Computed values

compound & space group & system & functional & remark & result \\
\hline
tetragonal ZrTi$_2$Nb$_4$In & P4/mmm, tetragonal & - & DFT (r2SCAN) & - & shear modulus 43 GPa; modulus of elasticity 115 GPa \\
tetragonal Na$_2$HgGeS$_4$ & I$\bar{4}$2m, tetragonal & - & DFT (r2SCAN) & - & vertical energy gap from the conduction band edge to the next band up 2.00 eV; minimum splitting between the top two valence bands near the VBM 0.44 eV; lowest hole effective mass in any crystal direction 1.11 m₀; abs(E$_v$↑ − E$_v$↓) 0.00 eV; vertical energy spacing from the valence band edge to the next band below 0.53 eV \\
tetragonal Ti$_4$TaN$_4$ & I4/m, tetragonal & - & DFT (r2SCAN) & - & mean atomic volume 11 Å3/atom \\
tetragonal CuZnAuSiTe$_4$ & I$\bar{4}$, tetragonal & - & HSE06+D3 & - & calculated smallest valence-to-conduction band separation at the same k-point 1.30 eV; theoretical density 6.72 g/cc; decomposition energy (negative if stable) 33 meV/atom \\
Y2NbN3 & P63/mmc & - & DFT (r2SCAN) & - & theoretical density 6.70 g/cc; decomposition energy (negative if stable) 37 meV/atom; E$_{coh}$ 6.55 eV per atom \\
MgCu2Ge & Pnma & - & DFT (r2SCAN) & - & intrinsic resistivity at 300 K 36 μΩ-cm \\
monoclinic Cs$_4$Si$_4$Te$_3$Se$_7$ & Cc, monoclinic & - & r²SCAN+rVV10 & - & mean atomic volume 37 Å3/atom \\
Ga2HfS4 & P3m1 & (11-20) surface & r²SCAN+rVV10 & - & γ$_{surf}$ 1.0 J/m^2 \\
cubic Fe$_2$GeO$_4$ & Fd$\bar{3}$m, cubic & temperature: 300, grain: 50 & Boltzmann equation in PET-OMat, on a structure that the potential relaxed and DFT didn't & - & MLIP-BTE ⟨κ$_{lat}$⟩ at 300 K 12.84 W/m-K; lattice thermal conductivity (LTC) along the highest-LTC direction, MLFF-based BTE, 300 K 12.84 W/m-K; phonon thermal conductivity κ$_{ph}$ in the direction where it is lowest, from the Boltzmann equation with an ML potential at 300 K 12.84 W/m-K; ratio of maximum to minimum directional lattice thermal conductivity at 300 K from the Boltzmann transport equation with a machine learning interatomic potential 1.00; direction-averaged LTC in the isotopically pure limit at 300 K (MLP-based phonon BTE) 12.95 W/m-K; average phonon linewidth-to-frequency ratio at 300 K from the Boltzmann transport equation with a machine-learned interatomic potential 1.73 % \\
orthorhombic LiGaAl$_2$O$_5$ (110) & Ima2, orthorhombic & - & DFT (r2SCAN) & perhaps lowered by a distortion & γ$_{surf}$ 1.5 J/m^2 \\
trigonal IrTe$_2$ & P$\bar{3}$m1, trigonal & wavelength: 633, thickness: 10 & r²SCAN+D4 & - & lowest principal plasma energy 3.95 eV; intermediate-to-maximum principal plasma frequency ratio 1; reflectance at 633 nm 44 %; −ε$_1$/ε$_2$ at 633 nm 0.00; L* 72; a* (CIE 1976 L*a*b*) 1 \\
Zn2AsI & Pmmn & - & r²SCAN+rVV10 & - & theoretical density 5.38 g/cc; decomposition energy (negative if stable) 19 meV/atom; E$_{coh}$ 2.34 eV per atom \\
cubic Ba$_4$Ta$_6$O$_{19}$ & I23, cubic & - & DFT (r2SCAN) & - & K$_0$ 91 GPa \\
monoclinic Li$_3$CrF$_6$ & P2$_1$/c, monoclinic & - & r²SCAN+U & - & calculated band gap 3.9 eV \\
Cu4AlSi & P21/m & - & DFT (r2SCAN) & - & magnetization M 0.0 μ_B/atom \\
orthorhombic RuO$_2$F$_2$ & Cmce, orthorhombic & - & HSE06+D3 & - & calculated band gap 2.8 eV \\
orthorhombic Al$_2$SiO$_5$ & Pnnm, orthorhombic & - & DFT (r2SCAN) & - & magnetization M 0.0 μ_B/atom \\
rhombohedral CuZnSe$_2$ & R3m, rhombohedral & wavelength: 633, thickness: 10 & PBEsol, for the best-conducting or the mean polarisation & - & lowest plasmon energy (best-conducting or mean polarization) 1.89 eV \\
monoclinic Mn$_7$Ti$_2$O$_{18}$ & C2/m, monoclinic & - & r²SCAN+U & the magnetic order is undecided & largest atomic magnetic moment 2.64 μB; magnetisation μ$_{0M}$ 0.64 T; lowest energy among non-FM spin configurations, referenced to FM -8 meV per magnetic atom \\
triclinic CdIn$_7$Ga$_2$ON$_9$ & P1, triclinic & - & DFT (r2SCAN) & - & shear modulus 58 GPa; modulus of elasticity 154 GPa \\
SrCdO2 & No. 227 & - & DFT (r2SCAN) & - & magnetization M 0.0 μ_B/atom \\
KLiC2 & Pnma & (100) surface & r²SCAN+rVV10 & perhaps lowered by a distortion & γ$_{surf}$ 0.4 J/m^2 \\
triclinic BeZn$_8$As$_6$ & P$\bar{1}$, triclinic & - & DFT (r2SCAN) & - & magnetization M 0.0 μ_B/atom \\
AcTa2O6 & Pmma & - & r²SCAN+rVV10 & - & magnetization M 0.0 μ_B/atom \\